rev-vdW-DF2 gives SiIN(C(CH₃)(NCH₃))(CH₃)* → SiN(C(CH₃)(NCH₃))(CH₃)* + I* on the Si-terminated NiSi₂(111) surface (remark: not checked against measurements) a Δ_rE for separately adsorbed species of -0.08 eV. ωB97M-V//ωB97X-D3(BJ) predicts that gaseous GaMe2(GeH3) (name: (germyl)dimethylgallium) has a Ga 4p character of the excess-electron orbital in the relaxed anion of 54 %, a Ga 4s character of the excess-electron orbital in the relaxed anion of 15 %, a H 1s character of the excess-electron orbital in the relaxed anion of 10 %, a C 2p character of the excess-electron orbital in the relaxed anion of 5 %, a portion of the geometry-optimised anion's extra-electron orbital falling outside the shells occupied in the free atoms of 10 % and a root-mean-square radius of the excess electron's orbital at the optimized anion geometry of 2.3 angstrom. CCSD(T)//ωB97X-D3(BJ) gives the gas-phase dissociative ionization e⁻ + O2 → O⁺ + O + 2 e⁻ (parent molecule: oxygen) (remark: not checked against measurements) an E_th (thermochemical, 0 K) of 18.51 eV. PBEsol ΔSCF on r²SCAN+rVV10 geometries gives an O atom (bonded to 2 Si of the surface) of reacted NO (split into N (on Ni and Si) and O (on Si)) on bare, unpassivated NiSi(010) (space group No. 62, Pnma setting, b shortest) (coverage = 0.89/nm2) (remark: not checked against measurements; the thin slab distorts; the surface is metastable, as it has a lower form; other products may be lower) an O 1s binding energy shift relative to O bonded to 2 H in gas-phase H₂O, with the work function of the adsorbate-free surface added of -4.61 eV. PBEsol + Landauer transport predicts that F at the Σ5 (210)[001] symmetric tilt grain boundary of Rh (fcc) (interstitial occupancy, solute areal density of 6.19×10¹⁴ cm⁻²) (remark: the same calculation in r2SCAN missed its lab check on pure metals' clean boundaries; the solute changed the boundary's structure) has an additional specific resistance due to the solute of 0.173 fΩ m², an area-specific resistance of 0.491 fΩ m², a mean probability of electron backscattering at the interface of 53.5 % and a Landauer conductance per unit area of 1.089 ×10¹⁵ S/m². HSE06 on r²SCAN geometries gives an O atom (bonded to 2 In and 1 Zn at 1.93 to 2.12 Å) in low-density amorphous InGaZnO₄ (4.75 g/cm³) (defect-free quenched configuration #4) (remark: such values missed their lab check; a learned potential made the glass) a ¹⁷O QCC (C_Q) of 5.39 MHz. harmonic transition-state theory on r²SCAN+rVV10//rev-vdW-DF2 predicts that SiHF₃(ads) → SiHF₂(ads) + F(ads) on the W(110) surface (remark: the same calculation in rev-vdW-DF2 missed its lab check on barriers; it probably has a faster way to split; the saddle is mainly another motion than the bond's breaking) has a log10(k_1/s⁻¹), forward step, T = 200 °C of 10.0, a log10(k_1/s⁻¹), forward step, T = 300 °C of 10.3, a log10(k_1/s⁻¹), forward step, T = 400 °C of 10.5, a log10 of the reverse rate constant in s⁻¹ at 300 °C, per site at unit coverages of -1.8 and a log10 of the fraction of gas-phase collisions with the surface that lead to reaction at 300 °C of -2.3. LAK on r²SCAN geometries gives an O atom (bonded to 1 In and 2 Ga; 2.87 Å from the defect) at interstitial H (charge +1; as a hydroxyl; nearest metals In at 2.6 Å, In at 2.8 Å, In at 2.8 Å, In at 3.0 Å and Ga at 3.1 Å) in amorphous In-Ga-Zn oxide (In:Ga:Zn = 2:1:1) (remark: such values missed their lab check; a learned potential made the glass) a ¹⁷O QCC (C_Q) of 5.98 MHz. HSE06 on r²SCAN geometries gives an In atom (neighbours O at 2.07, 2.09, 2.10 and 2.18 Å; nearest metal Zn at 3.00 Å; 2.02 Å from the defect) at an O vacancy (charge +1; the missing O was bonded to 1 In, 1 Ga and 1 Zn; nearest metals Ga at 1.6 Å, In at 2.0 Å, Zn at 2.4 Å, Zn at 3.2 Å and Zn at 3.3 Å) in amorphous indium gallium zinc oxide with an atomic ratio of In:Ga:Zn = 1:1:2 (remark: a learned potential made the glass; this form is never the stable one in HSE06) a l = 0 component of the spin population in the atom's PAW augmentation sphere of 0.025 electrons, an atomic p spin population (PAW sphere) of 0.022 electrons and a d-orbital spin population in the atom's PAW sphere of 0.012 electrons. ωB97M-V without VV10//ωB97X-D3(BJ) gives gaseous Zr(NHMe)4 (name: tetrakis(methylamido)zirconium) (remark: not checked against measurements) an isotropic static electronic polarizability of 19.7 Å³. RPBE on r²SCAN+rVV10 geometries predicts that a ferroelectric Pca2_1 ZrO₂(001) film sandwiched between Zr(0001) electrodes under short-circuit conditions (t = 8 cation layers, hcp Zr strained to film, monodomain, abrupt interfaces, P = 0 for cubic fluorite) (remark: the same calculation in HSE06 missed its lab check; the electrode is strained by up to 6.2%; an electrode reconstructed) has an electron Schottky barrier height with polarization pointing away from the interface of 0.47 eV, an n-type Schottky barrier with polarisation pointing towards the interface of 0.65 eV, a p-type SBH (polarization away from the interface) of 3.44 eV and a hole barrier Φ_h at the interface with positive bound polarization charge of 3.25 eV. rev-vdW-DF2 gives the band of the O-H stretch of OH bonded to Hf (one mode per cell) at the reacting site after the step (O)2HfCl2* + H2O → (O)2HfCl(OH)* + HCl (earlier: HfCl4 binds at O-H and loses Cl as HCl, then the grafted group loses Cl as HCl to another O-H) on hydroxylated (1̄11)-oriented monoclinic HfO₂ surface with 2.3 × 10¹⁴ terminal and 2.3 × 10¹⁴ bridging OH per cm² (1.3 nm² surface cell) (remark: the product may have lower forms) an avg. bond length (stretching bonds) of 0.972 angstrom. ωB97X-D3(BJ) gives gaseous SiBr(OMe)2⁺ (singlet, cation of: bromodimethoxosilicon) a stockholder (Hirshfeld) charge on Si of 0.73 e, a stockholder (Hirshfeld) charge on Br of 0.15 e and a Hirshfeld charge on each methoxy ligand of 0.05 e. r²SCAN ΔSCF on r²SCAN+rVV10 geometries predicts that a Cl atom (bonded to Zr; one of 4 alike) of intact adsorbed ZrCl4 on α-cristobalite SiO₂(101) at a surface fluorine coverage of 4.9 nm⁻² (coverage = 0.61/nm2) (remark: its lab check passed, but had no case like this) has a BE(Cl 2p3/2) relative to E_vac of the surface prior to adsorption (single-line experimental calibration) of 205.22 eV. PBEsol on HSE06 geometries predicts that the (Oᵢ–Oᵢ) defect complex in corundum (aluminium oxide) (charge +1, spin 1/2, about C1 symmetry, nucleus: O with 1 O at 1.33 Å and 2 Al at 1.82 to 2.16 Å, 1.33 Å from the atom with the most spin) has a ¹⁷O A_iso of -11.2 MHz, an anisotropic part b of the ¹⁷O hyperfine interaction (A∥ = a_iso + 2b) of -43.8 MHz, a ¹⁷O quadrupolar coupling constant C_Q of -14.7 MHz and an integrated spin magnetization in the atom's Voronoi volume of 0.239 electrons. PBEsol on r²SCAN geometries gives palladium diffusing by the vacancy mechanism in nickel monoaluminide (Pm3̄m) (substitutional on the Al site, paired with an Al vacancy, chemical potentials limited by the elemental phases or spontaneous vacancy formation, competing compounds neglected) (remark: the same calculation in r2SCAN missed its lab check; an upper bound; diffusion in real samples may be far faster) an activation energy for diffusion including vacancy formation in the nickel-rich limit of 2.90 eV and an activation energy for diffusion including vacancy formation in the aluminum-rich limit of 4.02 eV.